Calculated properties

Task: estimate the r²SCAN+rVV10 result for a short-circuited Mo(110)/Hf₀.₅Zr₀.₅O₂(001)/Mo(110) capacitor with a polar Pca2_1 film (8 cation planes thick, ordered alloy, bcc Mo strained to fit the film, abrupt single-domain model, polarization counted from cubic fluorite, with W in place of the metal of the electrode's first plane at its top interface, polarized toward the top interface, planes counted from the interface that the polarization points away from) (remark: not checked against measurements).
Answer: DOS at the Fermi level in cation layer 1 0.095 per eV per cation, DOS at the Fermi level in cation layer 2 0.0055 per eV per cation, DOS at the Fermi level in cation layer 3 0.00027 per eV per cation, DOS at the Fermi level in cation layer 4 2.3e-05 per eV per cation, DOS at the Fermi level in cation layer 5 4.8e-05 per eV per cation and DOS at the Fermi level in cation layer 6 0.00063 per eV per cation